DFT results

PBE gives a S_N center in HfN in No. 194 (1-in-18 doping, with -3% equibiaxial strain parallel to (0001)) an electronic density of states near the Fermi level (within about 0.4 eV) of 0.297 states/eV per atom.
PBE gives a neutral Sn-on-Ge antisite in SnGeO4 in Cmmm (24-atom cell, from the pure elements) an E_f of 0.00 eV.
AM05 predicts that the (010) surface plane of NiSi in No. 59 (6.5 Å thick layer) has a surface energy σ of 2.14 J m-2.
LDA predicts that HfZrAs₂Br₂ in No. 10 (remark: doubtful: it includes the strain energy of another functional's geometry) has a formation energy per atom of -1.01 eV per atom.
PBEsol predicts that Ni₂CuInSb in No. 156 has an electronic density of states near the Fermi level (within about 0.4 eV) of 0.388 states/eV per atom.
r2SCAN gives Hf2ZrCN in R3m a lattice parameter a of 3.274 Å, a c-axis length of 23.78 Å, a D_calc of 10.70 g/cm3, a mean nearest-neighbour (NN) spacing of 2.235 Å and a minimum interatomic distance of 2.183 Å.
PBE gives the (112̄0) surface plane of ordered Ta₀.₅Nb₀.₅N in No. 187 (4.4 Å thick layer) a mean nearest-neighbour (NN) spacing of 2.109 Å, a slab thickness between the outermost nuclei of 2.796 Å and a minimum interatomic distance of 2.050 Å.
PBE gives the (112̄0) surface plane of PtCuSn₂ in No. 164 (8.2 Å thick layer) (remark: doubtful: it includes the strain energy of another functional's geometry) a surface energy σ of 1.06 J m-2.